DFT results

4H-silicon carbide (No. 186), Al–B complex (Al_Si–B_Si), in its lowest form at each charge / HSE (remark: the pair may not be bound; its two charges lie on unlike sites or axes; it may have changed its form; not checked against measurements) / transition level above the valence band top at -2% biaxial strain in the (001) plane (-1/-2) 0.971 eV
HZO (No. 7), Ta–O complex (Ta_Hf–O_i), an ordered alloy, in its lowest form at each charge / HSE (remark: the supercell may bias an open shell's anisotropy; it may have changed its form; not checked against measurements) / transition level above the valence band top at -2% biaxial strain in the (001) plane (-1/-2) 5.084 eV
α-aluminum oxide (No. 167), Ge–Hf complex (Ge_Al–Hf_Al), in its lowest form at each charge / HSE (remark: the supercell may bias an open shell's anisotropy; a charge isn't stable at this strain; not checked against measurements) / transition level above the valence band top at -2% biaxial strain in the (001) plane (-1/-2) 7.191 eV
baddeleyite (zirconium dioxide), C–La complex (C_O–La_Zr), in its lowest form at each charge / HSE (remark: the supercell may bias an open shell's anisotropy; it may have changed its form; not checked against measurements) / transition level above the valence band top at -2% biaxial strain in the (001) plane (0/-1) 3.522 eV
monoclinic hafnia (No. 14), La–W complex (La_Hf–W_Hf), in its lowest form at each charge / HSE (remark: the supercell may bias an open shell's anisotropy; it may have changed its form; not checked against measurements) / transition level above the valence band top at -2% biaxial strain in the (001) plane (+1/0) 3.232 eV